Computed values

monoclinic K2AuF4 (space group C2/m), starting from the P2/c structure by PBEsol => atomic volume 17.3 A^3/atom
monoclinic In2GaYN4 (space group Pm), uniaxially strained by -2% along [001] by SevenNet-l3i5 (machine-learned potential) => atomic volume 15.3 A^3/atom